At the RPBE//rev-vdW-DF2 level, SiH3OH on Mo(110) (remark: the same calculation in rev-vdW-DF2 missed its lab check on binding energies; some starts fell apart, so it may be short-lived) shows a harmonic Gibbs free energy of adsorption at 10 Pa and 200 °C of -0.69 eV, a harmonic Gibbs free energy of adsorption at 10 Pa and 300 °C of -0.43 eV and a harmonic Gibbs free energy of adsorption at 10 Pa and 400 °C of -0.17 eV.